First-principles data

## Hf6ZrN7 [C2/m], C_N (site 3 of 4), on 1 of 21 sublattice sites
OFR2 results
remark: doubtful: it includes the strain energy of another functional's geometry
substitution energy: 1.24 eV

## Cd3SSe2 [P31m], Te_Se (site 2 of 2), on 1 of 12 sublattice sites
PBEsol results
substitution energy: 0.43 eV

## Mg2Zn6S7Se [P3m1], Cl substituting for S (site 4 of 7), 1 in 21
MACE-MPA-0+D3(BJ) (machine-learned potential) results
substitution energy: 0.15 eV

## ScTi2Ru3 [P4/mmm], Ni_Ru (next to 6 Ru and 8 Ti), on 1 of 12 sublattice sites
PBEsol results
substitution energy: 0.54 eV

## rocksalt TiN, Al_Ti, on 1 of 16 sublattice sites
vdW-DF3-opt2 results
remark: doubtful: it includes the strain energy of another functional's geometry
substitution energy: 1.64 eV

## Ba3Rh4Sn4 [I-42m], Al_Sn, on 1 of 12 sublattice sites
r²SCAN+D3(BJ) results
substitution energy: 0.41 eV

## Ti2ZnN [P6_3/mmc], Ni_Zn, on 1 of 8 sublattice sites
HSE06 results
substitution energy: 0.73 eV

## Cu3PS4 [I-42m], Ge_P, on 1 of 4 sublattice sites
HSE06 results
remark: doubtful: it includes the strain energy of another functional's geometry
substitution energy: 0.30 eV

## TiNb2C2 [C2/c], P_C, on 1 of 12 sublattice sites
GAM results
remark: doubtful: it includes the strain energy of another functional's geometry
substitution energy: 0.69 eV

## SrCa11 [P4/mmm], Y substituting for Ca (site 3 of 5), 1 in 22
PBEsol results
substitution energy: 0.52 eV

## Ti3Ru8Al5 [I4mm], Ge_Al (site 1 of 5), on 1 of 10 sublattice sites
r2SCAN results
substitution energy: 0.26 eV

## Sr2TeI2 [P-3m1], Cl_Te, on 1 of 7 sublattice sites
r²SCAN+D3(BJ) results
remark: doubtful
substitution energy: 0.54 eV

## Cs3ReO4 [I-42m], Ba substituting for Cs (site 1 of 2), 1 in 12
rSCAN results
remark: doubtful: it includes the strain energy of another functional's geometry
substitution energy: -0.27 eV

## β-YbBO3, Al_B, on 1 of 8 sublattice sites
r2SCAN results
substitution energy: 0.02 eV

## L12 NbRu3 [Pm-3m], Re substituting for Nb, 1 in 8
r2SCAN results
remark: doubtful
substitution energy: 0.62 eV

## Pd4Ag5 [C2/m], Pt substituting for Pd (next to 8 Ag and 4 Pd), 1 in 16
PBEsol results
substitution energy: 0.19 eV

## Ba5Sr5Mg2 [C2/m], Sc_Sr (13-fold site), on 1 of 15 sublattice sites
r²SCAN+rVV10+SOC results
remark: doubtful: it includes the strain energy of another functional's geometry
substitution energy: 1.20 eV

## Ta2Nb10Sn3As [Pmmm], Ga substituting for Sn (next to 12 Nb), 1 in 6
SevenNet-l3i5 (machine-learned potential) results
substitution energy: -0.09 eV

## 4H-SiC [P6_3mc], Se_Si (site 2 of 2), on 1 of 16 sublattice sites
MS1 results
remark: doubtful: it includes the strain energy of another functional's geometry
substitution energy: 6.34 eV

## chalcostibite CuSbS2 [Pnma], As_Cu, on 1 of 8 sublattice sites
HSE06 results
remark: doubtful: it includes the strain energy of another functional's geometry
substitution energy: 2.91 eV

## La2RuCo3 [P63/mmc], Ir substituting for Ru, 1 in 6
vdW-DF2 results
substitution energy: -0.92 eV

## SnSi3C2Ge2 [Pm], In substituting for Sn (site 1 of 2), 1 in 4
r2SCAN results
substitution energy: -0.25 eV

## NiAu2 [I4/mmm], Pd substituting for Au, 1 in 18
PBEsol results
substitution energy: -0.09 eV

## Ba2Pd3AuIn4 [C222], Sr_Ba, on 1 of 6 sublattice sites
PBEsol results
substitution energy: 0.02 eV

## TlGaF6 [R-3], Al_Ga, on 1 of 4 sublattice sites
PBEsol+D3(BJ) results
remark: doubtful: it includes the strain energy of another functional's geometry
substitution energy: -3.60 eV

## spinel GeCu2O4 [I41/amd], Ga substituting for Ge, 1 in 4
PET-OMat-S (machine-learned potential) results
substitution energy: 0.25 eV

## ZnGa2O4 [Imma], Al substituting for Zn, 1 in 4
r²SCAN-L results
remark: doubtful: it includes the strain energy of another functional's geometry
substitution energy: -2.51 eV

## HfGeO4 [P-42_1m], Ga_Ge, on 1 of 4 sublattice sites
PET-MAD-S 1.6+D3(BJ) (machine-learned potential) results
substitution energy: 1.18 eV

## TaMoN [P4/nmm], Sn_Ta, on 1 of 8 sublattice sites
WC results
remark: doubtful: it includes the strain energy of another functional's geometry
substitution energy: 4.69 eV

## Al3P2As [P-4m2], Si_Al (site 4 of 4), on 1 of 24 sublattice sites
LDA results
remark: doubtful: it includes the strain energy of another functional's geometry
substitution energy: 1.70 eV

## BaLaAgS3 [Cmcm], Se substituting for S (5-fold site), 1 in 18
PBEsol results
substitution energy: 0.21 eV

## BiAlF6 [R-3], Hf_Bi, on 1 of 4 sublattice sites
AM05 results
remark: doubtful: it includes the strain energy of another functional's geometry
substitution energy: -3.65 eV